Compound & Case & Method & Remark & Reaction barrier [eV] & Reverse barrier [eV] \\
\hline
otherwise clean Ge(001)-2×1 with its in-plane lattice constant strained by −3.0% & reaction SiH2Cl* → SiH2* + Cl* (decomposition of an adsorbed fragment; the group's Cl moves to a surface Ge atom that is three or more bonds from its site, and its Si atom bonds to a surface Ge atom that is two bonds from its site) at the two atoms of one dimer (Ge-SiH2Cl and Ge-Cl), slab model with a 2.41 nm² lateral cell & RPBE//r2SCAN+rVV10 & r2SCAN+rVV10 missed its lab check on barriers; a higher saddle may lie on the way; a state with two lone dangling bonds may have a lower, spin-polarized form; other bonds change too; the reference surface relaxed to a lower form & 1.29 & 0.47 \\